Simulation summary

the learned potential PET-MAD, at its own relaxed structure and not DFT's predicts that Tl2HgF6 (space group P4mm, tetragonal) has a volume by a learned potential of 19.53 Å³ per atom, a formation energy by a learned potential of -1.814 eV per atom and an energy above rivals by a learned potential of 15 meV per atom.
GGA-PBE predicts that TaNbSi (space group Pnma, orthorhombic) has a density of 10.08 g/cm³, an energy above competing phases of 14 meV/atom, a cohesive energy of 7.14 eV/atom and a states at Fermi level of 0.36 per eV per atom.
r2SCAN+rVV10 gives Cu2AlPSe4 (space group I-4, tetragonal) a volume of 22.1 Å³/atom.
GGA-PBE predicts that CsAl3S5 (space group P21, monoclinic) has a volume of 25.7 Å³/atom.
r²SCAN predicts that K4Cu4Sn5Sb7 (space group P3m1) (no spin) has an energy of formation of -0.24 eV/atom.
GGA-PBE gives LiBaAcTe3 (space group Cmcm, orthorhombic) an energy of formation of -1.54 eV/atom.
HSE06 predicts that Tl3BrCl2 (space group P-3m1) has a theoretical band gap of 2.61 eV.
GGA-PBEsol predicts that CaAuP (space group P63/mmc) has a logarithmic mean energy of the phonons that couple of 12.9 meV and a product of λ and the phonons' mean square energy of 54 meV².
r2SCAN+U predicts that LiNi3O6 (space group R3) has a largest atomic moment of 1.11 μB, a magnetisation of 0.13 T and a size of the spin polarisation at Fermi level of 100 %.
a learned potential, harmonic, on a structure that the potential relaxed and DFT didn't gives V6O13 (space group Cm) a lowest optical phonon at Γ (negative if imaginary) by a learned potential of 77 cm⁻¹, a highest phonon at Γ without the LO shift by a learned potential of 1060 cm⁻¹, a lowest phonon among the waves that double the cell (negative if imaginary) by a learned potential of -293 cm⁻¹, a most imaginary phonon (negative, or 0 if there is none) by a learned potential of -293 cm⁻¹ and a top of the phonon spectrum by a learned potential of 1060 cm⁻¹.
r²SCAN predicts that NaPd3B (space group P6/mmm, hexagonal) has a density of 7.96 g/cm³, an energy above competing phases of -87 meV/atom, a cohesive energy of 4.25 eV/atom and a states at Fermi level of 0.171 per eV per atom.
HSE06 gives K2SbAs3Te2 (space group P-1) a theoretical least direct gap of 1.41 eV and a theoretical band gap with spin-orbit coupling of 1.26 eV.
r2SCAN+rVV10 predicts that ordered Ba0.5Ca0.5S (space group R-3m, rhombohedral) has an energy of formation of -2.42 eV/atom.
r²SCAN predicts that SrPd5 (space group P6/mmm, hexagonal) has a net moment of 0.00 μB/atom.
HSEsol predicts that beta-CsBiS2 has a net moment of 0.00 μB/atom.
GGA-PBE gives Na2Mo5O4N5 (space group P4/mmm, tetragonal) a volume of 12.1 Å³/atom.
r²SCAN gives Ba5Sr2Pd (space group I4/m, tetragonal) an energy of formation of -0.11 eV/atom.
r2SCAN+U gives KCoCl3 (space group Pnma) a theoretical least direct gap of 3.25 eV.
r²SCAN gives Rb2NaAs7 (space group P1, triclinic) a net moment of 0.00 μB/atom.
r2SCAN+rVV10 gives LaCuSiSe4 (space group I-4, tetragonal) a shear modulus of 22.4 GPa and a Young's modulus of 58.8 GPa.
GGA-PBE predicts that Mn3Fe3Si2 (space group I213, cubic) has a net moment of 1.47 μB/atom.
r²SCAN gives NiSe (space group P63/mmc) a spin polarisation of a current along its best direction of 0.0 %, a largest altermagnetic splitting of 0.19 eV, a mean altermagnetic splitting of 0.032 eV and a lead of the best altermagnetic order over the best other of 34.6 meV per magnetic atom.
HSE06 predicts that titania (space group P6222, hexagonal) has an energy of formation of -3.14 eV/atom. Experiment gives TiO2 (phase not stated) a formation enthalpy of -940 kJ/mol (298 K).
r²SCAN gives RbKLiAlF6 (space group F-43m) a density of 3.60 g/cm³, an energy above competing phases of 15 meV/atom and a cohesive energy of 4.67 eV/atom.